DFT results

bare Si0.5Ge0.5(100) slab with surface dimers buckled in a p(2 × 2) pattern, surface Ge atom (bonded to 2 Si and Ge, and to Al of the adsorbate; 0.4 Å below the adsorbate-free surface's top heavy atom) beside reacted AlMe2Cl (split into CH3AlCl (on Ge and Si) and CH3 (on Si)), coverage 0.82 per nm²; r²SCAN+rVV10 (remark: one random arrangement of the alloy; other products may be lower); min. Ge-Si bond distance 2.46 Å; d_max(Ge–Si) 2.49 Å; Ge-Ge bond distance 2.46 Å; d(Ge–Al_ads) 2.40 Å